Calculated properties

Crystal  Symmetry  Case  Theory  Remark  Result
elemental silicon (Si)  P63/mmc, No. 194  hexagonal-diamond structure, in tension along [0001], other stresses relaxed  r2SCAN  -  transverse strain (perpendicular to the load and to [2-1-10], at 1% tensile strain) -0.1 %; transverse strain (perpendicular to the load and to [2-1-10], at 2.5% tensile strain) -0.3 %; transverse strain (perpendicular to the load and to [2-1-10], at 5% tensile strain) -0.6 %; transverse strain (perpendicular to the load and to [2-1-10], at 7.5% tensile strain) -0.8 %; transverse strain (perpendicular to the load and to [2-1-10], at 10% tensile strain) -1.0 %; transverse strain (perpendicular to the load and to [2-1-10], at 12.5% tensile strain) -1.1 %
ruthenium metal (Ru)  P63/mmc, No. 194  ordered alloy with In on 1 of 16 Ru sites, neutral Ru15In supercell, space group P-6m2, uniaxial tension along [0001], all other stress components relaxed  r2SCAN  run without spin, though a magnetic state lies lower at the highest stress  transverse strain (perpendicular to the load and to [2-1-10], at 15% tensile strain) -2.8 %; transverse strain (perpendicular to the load and to [2-1-10], at 17.5% tensile strain) -3.2 %
zirconium monocarbide (ZrC)  Fm-3m, No. 225  tensile loading in the [111] direction, uniaxial stress state  r2SCAN  -  transverse strain (perpendicular to the load and to [1-10], at 15% tensile strain) -2.1 %
FeAl  Pm-3m  in tension along [110], other stresses relaxed  r2SCAN  a lower, probably false magnetic state was set aside; run without spin, though a magnetic state lies lower at the highest stress; past the first instability in r2SCAN  transverse strain (perpendicular to the load and to [001], at 7.5% tensile strain) 0.3 %; transverse strain (perpendicular to the load and to [001], at 10% tensile strain) 0.2 %; transverse strain (perpendicular to the load and to [001], at 12.5% tensile strain) 0.1 %; transverse strain (perpendicular to the load and to [001], at 15% tensile strain) 0.1 %; transverse strain (perpendicular to the load and to [001], at 17.5% tensile strain) 0.0 %; transverse strain (perpendicular to the load and to [001], at 20% tensile strain) -0.1 %
tantalum trialuminide (TaAl3)  I4/mmm, No. 139  D0_22, constant P = 8 GPa, tension ∥ [001], other stress components relaxed, stress and strain relative to the hydrostatically compressed cell  r2SCAN  past the first instability in r2SCAN  transverse strain (along [100], at 17.5% tensile strain) -1.8 %; transverse strain (along [100], at 20% tensile strain) -2.0 %; transverse strain (along [100], at 22.5% tensile strain) -2.2 %; transverse strain (along [100], at 25% tensile strain) -2.3 %; transverse strain (along [100], at 27.5% tensile strain) -2.5 %; transverse strain (along [100], at 30% tensile strain) -2.6 %
ruthenium monosilicide (RuSi)  Pm-3m, No. 221  compressed along the [100] axis, cell otherwise free to relax  r2SCAN  -  transverse strain (along [010], at 0.8% compressive strain) 0.2 %; transverse strain (along [010], at 2% compressive strain) 0.4 %; transverse strain (along [010], at 4% compressive strain) 0.9 %; transverse strain (along [010], at 6% compressive strain) 1.4 %; transverse strain (along [010], at 8% compressive strain) 1.9 %; transverse strain (along [010], at 10% compressive strain) 2.5 %